Simulation summary

| Compound | Space group | System | Functional | Remark | Result |
|---|---|---|---|---|---|
| B2 CoFe | Pm-3m | (110) surface, 6.0 Å film | DFT (PBE) | - | spin polarization near the Fermi level -51.49 %; largest local magnetic moment (spin contribution) 2.905 μB |
| GaAgCs2Cl6 | P-3m1, no. 164 | - | DFT-LDA | - | calculated bandgap energy 2.0 eV |
| Sc2TiSiO7 | Cm | neutral O vacancy (site 3 of 5), 33-atom cell | DFT (PBE) | - | mean radial shift ⟨Δr⟩ of the defect's first neighbours (negative if inward) -0.295 Å; largest atomic shift in the host crystal 0.320 Å |
| Pt3Te2Se4 | - | sheet | rev-vdW-DF2 | - | electron affinity χ 4.2 eV |
| Ir2TiHfSi4 | Pm, no. 6 | Pd-for-Ir substitution (site 1 of 2), 1/8 substitution | DFT (PBEsol) | - | DOS within ~0.4 eV of EF 0.495 states/eV per atom |
| CdLi2SiGe2 | R3m, no. 160 | (11-20) facet, 6.5 Å thick film | DFT (PBE) | - | mean nearest-neighbor separation 2.574 Å; z_max − z_min of the slab's atomic positions 5.084 Å; minimum nearest-neighbour distance 2.451 Å |
| AgP2BiSe6 | R-3, no. 148 | nanosheet, 3 monolayers | r²SCAN+D3(BJ) | doubtful | electron affinity χ 4.1 eV |
| MnNb | - | (010)-oriented film, approx. thickness: 11 Å, orientation: {110} (parent cubic basis), substitution: Ti for outermost Mn | DFT (PBEsol) | - | DOS within ~0.2 eV of EF 1.077 states/eV per atom |
| Hf2ZrSi3O12 | P1 | - | DFT (PBEsol) | - | ρ 4.303 g/cm^3; mean nearest-neighbor separation 1.714 Å; a 5.585 Å; lattice parameter b 5.858 Å; c-axis lattice parameter 8.698 Å; average distance d_avg from Hf to the 4 nearest atoms 1.957 Å |
| Al2SeS | R3m | sheet, 3 layers | DFT (PBEsol) | - | calculated minimum direct band gap 2.345 eV |
| CdCl2 | R-3m, no. 166 | nanosheet, 4 monolayers | PBE+D3(BJ) | - | mean nearest-neighbor separation 2.653 Å; thickness between the outermost atoms 20.51 Å; mean interlayer spacing ⟨d⟩ 5.869 Å |
| Al2NiCo | P2_1, no. 4 | (100) facet, 9.1 Å thick film | DFT (PBEsol) | - | DOS within ~0.2 eV of EF 0.601 states/eV per atom |